compound, system, theory, remark, "dopant solution energy (source: hexagonal La2O3, sink: monoclinic HfO2) [eV per La]"
free-standing (111) slab of polar orthorhombic (Pca21) Hf0.5Zr0.5O2 with 6 cation layers, "polar axis c, Hf and Zr in alternate planes, with 1 × (OH⁻ added on the positive face and H⁺ added on the negative face), doped with 2 La for Hf and 1 O vacancy per 45 Å² cell, dopants in the middle layers", one-shot HSE06 on r²SCAN+rVV10 orbitals and geometries, not checked against measurements; the doped film is only metastable, 0.236